formula & space group & method & result \\
\hline
inverse perovskite H₃LiSr & #221 & DFT (r2SCAN) & magnetic moment 0.00 μB/atom \\
Ba₃Bi₂La & #63 & DFT (PBE) & V/N 43.0 Å^3/atom \\
CuSe₂Y & #156 & DFT (r2SCAN) & V/N 23.1 Å^3/atom \\
K2ZrO2S & Cmcm & DFT (r2SCAN) & density ρ 2.97 g/cm3; energy relative to competing phases 77 meV/atom; E_coh per atom 5.10 eV atom⁻¹ \\